Simulation summary

oxygen vacancy with added fluorine near the interface between Si₄O₅N₂ and (001) silicon, 4.7 Å deep in a-Si₄O₅N₂, measured from interface 1 by HSE06 (remark: one site in one model; its depth differs with its charge) -> net spin moment (charge state 0) 1 μB, length of the F atom's shortest bond, to Si (charge state 0) 1.581 Å, intrinsic atomic orbital (IAO) charge of the F atom (charge state 0) -0.54 e, largest Hirshfeld spin of one atom, on Si (charge state 0) 0.67 μB
hexagonal tungsten carbide (P-6m2, hexagonal), yttrium impurity atoms dissolved, element-rich limits at μi = μi(pure element) or where a vacancy formation energy reaches zero, other compounds neglected by PBEsol on r²SCAN geometries (remark: the same calculation in r2SCAN missed its lab check; may not be converged with the cell's size; this route is in doubt) -> equilibrium activation energy of diffusion by W vacancies, from its most stable site (W-rich) 9.75 eV, equilibrium activation energy of diffusion by W vacancies, from its most stable site (C-rich) 9.26 eV
bare Co(0001), ordered monolayer of the thiol C6H5F9S (R-SH → RS* + ½ H2, R = 1H,1H,2H,2H-perfluorohexyl), 3.81 molecules per nm², 2 per cell by BEEF-vdW on rev-vdW-DF2 geometries (remark: this kind of calculation missed its lab check; such changes were mostly too negative) -> change in work function on coating 0.55 eV
gaseous In(OH)(Me-amd)2, name: bis(N,N'-dimethylacetamidinato)(hydroxo)indium by B2GP-PLYP-D3(BJ)//ωB97X-D3(BJ) (remark: not checked against measurements) -> vertical ionization energy 7.55 eV, adiabatic ionization energy 7.09 eV, adiabatic electron affinity (the anion is rearranged) 0.05 eV, anion vertical detachment energy (the anion is rearranged) 2.37 eV
aluminum nitride, Os incorporated on the Al sublattice, charge +2, spin 1/2, about Cs symmetry, nucleus: Os with 4 N at 1.87 to 2.01 Å, part of the defect and with the most spin by HSE06 (remark: transition-metal guests' couplings missed their lab check; much of the isotropic part may be the PAW potential's error; the PAW potential made test molecules' isotropic parts too large; the orbital term is left out, and may be large; the isotropic part lacks core polarization; in a test radical the isotropic part was over 25% off the all-electron value) -> isotropic ¹⁸⁹Os hyperfine coupling a -242 MHz
a-Ga-Zn-O (cation ratio Ga:Zn = 1:2), O atom (bonded to 1 Ga and 2 Zn; to 1 Ga and 3 Zn without the defect; 1.71 Å from the defect) at interstitial H (charge +1; as a hydroxyl; nearest metals Zn at 2.3 Å, Zn at 2.4 Å, Ga at 2.5 Å, Zn at 2.8 Å and Zn at 3.0 Å) by r²SCAN (remark: such values missed their lab check; a learned potential made the glass) -> quadrupole coupling C_Q of ¹⁷O 3.51 MHz, field-gradient asymmetry η 0.40
a-Ta₂O₅ functionalized with OH at 4.7 groups/nm², O atom (in C6H15O3Ti; bonded to C and Ti; one of 2 alike) of the adsorbed product of the step O-Ti(OiPr)3* + H2O → O-Ti(OH)(OiPr)2* + iPrOH (earlier: Ti(OiPr)4 binds at O-H and loses OiPr as iPrOH), adsorbate coverage of 0.79 per nm² by r²SCAN ΔSCF on r²SCAN+rVV10 geometries (remark: not checked against measurements; one small patch, and a learned potential made the glass; the surface is metastable, as it has a lower form; the product may have lower forms) -> core-level O 1s binding-energy shift (relative to O bonded to C and Ti in gaseous Ti(OiPr)4) -0.78 eV, initial-state part of the O 1s shift (relative to O bonded to C and Ti in gaseous Ti(OiPr)4) 0.28 eV, final-state (screening) part of the O 1s shift (relative to O bonded to C and Ti in gaseous Ti(OiPr)4) -1.06 eV
decomposition of surface-bound CH₃CH₂OH to surface-bound CH₃CHOH and H on Ru(0001) with 2.0 coadsorbed CH₂CHCHCH₂ per nm², A = 1.02 nm² by RPBE//rev-vdW-DF2 (remark: any barrier to entering the layer is left out) -> energy of the transition state relative to the gas-phase reactant 1.18 eV